compound; symmetry; system; method; remark; result; experiment
demicheleite-(I) (bismuth thioiodide); Pnma, orthorhombic; -; rev-vdW-DF2; -; "computed max. energy gap near EF 1.644 eV; computed energy of the lowest unoccupied state relative to the highest occupied state 1.644 eV"; optical gap = 1.58 eV (light polarised E perpendicular to c)
SnGeSb4Te6Se2; -; 2D sheet; DFT-PBEsol; -; CBM depth below vacuum 4.36 eV; -
PtNiGe2; Pmn2_1, orthorhombic; -; DFT-PBEsol; -; formation energy from the elements -0.43 eV atom⁻¹; -
AuInTe2; P3m1, trigonal; -; DFT-PBEsol; without LO-TO splitting; highest Γ-point phonon frequency 171 cm-1; -
ScIn2AlO6; R3, rhombohedral; neutral point defect In(Al), 40-atom host supercell, chemical potentials taken from the elemental phases; DFT-PBEsol; doubtful; ΔEf 4.15 eV; -
HfTiO4 (hafnium titanate); Pc, monoclinic; -; DFT-PBEsol; doubtful: the pseudopotential, basis or grid may have caused an error; mean atomic volume 10.8 A^3/atom; -
body-centered cubic gold (1 1 0); -; film thickness 11.5 Å; DFT-PBEsol; -; surface energy σ 1.08 J m⁻²; Au (Fm-3m): mean surface energy = 1.41 J/m² (near melting point)
TiSnSe2S2; -; 2D sheet; PET-MAD-S 1.6 (machine-learned potential); -; formation energy from the elements -0.89 eV atom⁻¹; -
BiSbTe3; Cm, monoclinic; -; PBE+D3(BJ); -; mean atomic volume 32.5 A^3/atom; -
PtGe2 (platinum digermanide); Pnnm, orthorhombic; -; DFT-PBE; -; density of states within about 0.4 eV of the Fermi energy 0.355 states/eV per atom; -
FeSi-type RuSi; P213; Re substituting for Ru, 6.25% Re; PW91; -; computed energy of the lowest unoccupied state relative to the highest occupied state 0.000 eV; -
Al2BAs3 (11-20); P3m1, trigonal; film thickness 7.7 Å; DFT-HSE06; -; computed direct band gap 1.609 eV; -
BN; F-43m; (110) surface, 9.0 Å film; DFT-r2SCAN; doubtful: it includes the strain energy of another functional's geometry; surface energy σ 2.95 J m⁻²; -
MgAgN; Pnma; -; DFT-PBEsol; -; formation energy from the elements -0.05 eV atom⁻¹; -
B2 ruthenium monoaluminide; -; point defect Si(Al), 1/16 substitution; DFT-PBEsol; -; density of states within about 0.4 eV of the Fermi energy 0.694 states/eV per atom; -
rutile manganous fluoride; P4_2/mnm, tetragonal; -; r2SCAN+rVV10; -; highest spin moment of any atom 4.199 μB; ordered moment = 4.98 μB (rutile, for Mn, extrapolated to 0 K)